Calculated properties

CdZnSb2 (Pca21), temperature: 600, bands: hse06, carriers: electrons, doping: 19
functional: AMSET without the carriers' screening of phonons (r2SCAN's bands fitted to HSE06's, with spin-orbit coupling)
inverse electron lifetime due to polar phonons in the impurity-free crystal at 600 K: 27.4 per ps
S (AMSET, n_e = 10¹⁹ cm⁻³, T = 600 K): -323 uV/K